Computed values

## Zr2Ga in P63/mmc, neutral Zr vacancy (14-fold site), 36-atom cell
DFT (PBEsol) results
D(E) averaged from about 0.4 eV below to about 0.4 eV above E$_F$: 0.876 states/eV per atom

## TiAuZnGa in Pmmm, Cu substituting for Zn, 1 in 8
DFT (r2SCAN) results
unit-cell parameter a: 3.886 angstrom
b lattice parameter: 3.915 angstrom
c-axis length: 4.092 angstrom
average nearest-neighbor distance at the 12-coordinate dopant site: 2.781 angstrom
volume change per atom: -0.420 %

## Y4AgAl3 in P4/mmm
DFT-LDA results
D(E) averaged from about 0.2 eV below to about 0.2 eV above E$_F$: 0.632 states/eV per atom

## Ba$_2$MgF$_6$ in P$\bar{3}$m1, H$_{\mathrm{F}}$ defect, 1/18 substitution
GW (G0W0@r2SCAN) results
theoretical widest band gap in the vicinity of the Fermi level: 8.887 eV
theoretical HOMO-LUMO energy gap ΔE$_{HL}$: 8.887 eV

## KFeO2 in I-42d, Co substituting for Fe, 1 in 8
DFT (PBEsol) results
energy of substitution: 1.25 eV

## Ta2W5MoN8 in P1, neutral N vacancy (site 3 of 8), 32-atom cell, from the pure elements
MS0 results
remark: doubtful: it includes the strain energy of another functional's geometry
E$_{form}$: -0.35 eV

## K2P3 in Fddd, neutral K vacancy (8-fold site), 40-atom cell, P-rich
DFT-LDA results
remark: doubtful: it includes the strain energy of another functional's geometry
E$_{form}$: 0.97 eV

## HfPdNiAl in P$\bar{6}$m2
hybrid DFT (HSE06) results
D(E) averaged from about 0.2 eV below to about 0.2 eV above E$_F$: 0.452 states/eV per atom

## Rh$_4$Co in C2/m
optB88-vdW results
D(E) averaged from about 0.4 eV below to about 0.4 eV above E$_F$: 1.364 states/eV per atom
spin polarization around the Fermi energy: -6.26 %
largest local magnetic moment (spin contribution): 1.588 Bohr magnetons

## La3FeAu in C2/m
DFT (r2SCAN) results
volume per atom: 29.1 Å³/atom

## (001) CrIrCo$_2$ surface in Cmcm, 8.0 Å slab
DFT (PBEsol) results
remark: doubtful
surface energy: 2.89 J m⁻²

## (11$\bar{2}$0) InSbSe$_2$ surface in R$\bar{3}$m, 6.2 Å slab
DFT (r2SCAN) results
mean distance to the closest neighbouring atom: 2.857 angstrom
distance between the top and bottom atomic planes of the slab: 4.508 angstrom
closest atom–atom distance: 2.769 angstrom

## Na$_2$SnBr$_4$ in Cmmm, Sn$_{\mathrm{i}}^{0}$ defect, 28-atom supercell, referenced to the pure elements
optB86b-vdW results
remark: doubtful: it includes the strain energy of another functional's geometry
E$_{form}$: 1.90 eV

## HfGe$_3$Si$_2$N$_8$ in C2/m, As$_{\mathrm{N}}$ defect (next to 1 Ge, 1 Hf and 2 Si), 1/16 substitution
DFT-LDA results
remark: doubtful: it includes the strain energy of another functional's geometry
energy of substitution: 4.15 eV

## AuAgIn in I4mm, Mg$_{\mathrm{In}}$ defect, 20% Mg doping
hybrid DFT (HSE06) results
D(E) averaged from about 0.4 eV below to about 0.4 eV above E$_F$: 0.251 states/eV per atom

## NbN in P-62m, Mo substituting for Nb (3-fold site), 1 in 18
DFT (r2SCAN) results
energy of substitution: 1.67 eV